Calculated properties

Within r2SCAN, rhombohedral Co₅Pt in R32 is found to have a net spin moment of 1.60 μB/atom.
orthorhombic VSn₂ in Fddd was studied in PBEsol, where its net spin moment equals 0.00 μB/atom.